We ran DFT (r2SCAN) on Y6Ir2O (P21/c) and found that its average net Bader charge per Y atom is 1.34 e, its average net Bader charge per Ir atom is -3.24 e and its average net Bader charge per O atom is -1.55 e.
When monoclinic Zn₁₁CoHf (C2/m) is calculated with DFT (r2SCAN), the distance between the nearest cobalt and zinc atoms is 2.47 Å, the nearest-neighbour Zn–Zn distance is 2.48 Å and the distance between the nearest hafnium and zinc atoms is 2.99 Å.
When monoclinic Bi₃LiS₅ (C2/m) is calculated with hybrid DFT (HSE06), the theoretical electronic band gap is 1.77 eV.
We ran hybrid DFT (HSE06) on rhombohedral Dy₃NdK₄Te₈ (R-3m) (remark: 4f levels left out) and found that its theoretical electronic band gap is 1.88 eV.
When orthorhombic ScMgYS₄ (Imma) is calculated with DFT (r2SCAN), the effective mass of electrons is 0.61 mₑ.
We ran r2SCAN+rVV10 on tetragonal GaPSe₄ (I-4) and found that its energy above the convex hull is 0.0 meV atom⁻¹, its cohesive energy (E_coh) is 3.25 eV per atom and its mass per unit volume is 4.48 g/cm³.
When monoclinic Tl₂RbClF₂ (P2₁/m) is calculated with r2SCAN+rVV10 shifted to the HSE06 gap, the zero-frequency electronic refractive index is 1.91, the optical dielectric constant is 3.65, the index of refraction at 589 nm is 1.98, the long-wavelength birefringence is 0.102, the birefringence at a wavelength of 589 nm is 0.126 and the V-number is 17.
We ran DFT (r2SCAN) on trigonal SnAg₂Ca₃ (P-3m1) and found that its interband imaginary permittivity ε″ at 0.5 eV is 51, its interband imaginary permittivity ε″ at 0.75 eV is 48, its interband imaginary permittivity ε″ at 1 eV is 53, its interband imaginary permittivity ε″ at 1.25 eV is 29, its interband imaginary permittivity ε″ at 1.5 eV is 16 and its interband imaginary permittivity ε″ at 2 eV is 9.5.
We ran DFT (r2SCAN) on monoclinic AuO (P2₁/c) and found that its energy above the convex hull is 11 meV atom⁻¹, its cohesive energy (E_coh) is 3.24 eV per atom, its mass per unit volume is 11.99 g/cm³ and its heat of formation with spin-orbit effects included is -0.119 eV per atom.
We ran r2SCAN+rVV10 on Cs2Cu2HgCl6 (C2/m) and found that its energy above the convex hull is 32 meV atom⁻¹, its cohesive energy (E_coh) is 3.01 eV per atom, its mass per unit volume is 4.40 g/cm³ and its heat of formation with spin-orbit effects included is -1.332 eV per atom.
We ran DFT (r2SCAN) on auerbakhite (MnTl₂As₂S₅) and found that its distance between the nearest arsenic and sulfur atoms is 2.22 Å, its distance between the nearest manganese and sulfur atoms is 2.56 Å and its distance between the nearest thallium and sulfur atoms is 2.96 Å.
We ran r2SCAN+rVV10 shifted to the HSE06 gap on triclinic C₁₇H₁₃ClFNO₃ (P-1) and found that its direct absorption edge (α = 1 μm⁻¹) is 3.14 eV, its theoretical optical absorption onset relative to Eg is 0.25 eV, its direct absorption edge (α = 10 μm⁻¹) is 4.18 eV, its optical absorption coefficient for vertical transitions at a wavelength of 589 nm is 0.00 per μm and its limiting efficiency of a 0.5-micrometre-thick solar cell based on the direct absorption spectrum is 1.9 %.
We ran r2SCAN+U on NiSb2O4 (P42/mbc) and found that its O 2p orbital occupancy per atom is 5.1 and its oxygen 2p band centre (filled states only, valence band top at zero) is -3.36 eV.
When monoclinic C₁₁H₉BrN₄S (Pc) is calculated with r2SCAN+rVV10 shifted to the HSE06 gap, the refractive index for 589 nm light polarised at an angle of 24° to the a-axis is 1.62, the nb(589 nm) is 1.96 and the refractive index (589 nm, 33° from c) is 2.24.
We ran DFT (r2SCAN) on tetragonal Au₃PdCa₄ (I4/mmm) and found that its formation enthalpy is -0.78 eV per atom.
When orthorhombic In₂TlIO₈ (Cmmm) is calculated with DFT (r2SCAN), the formation enthalpy is -1.03 eV per atom.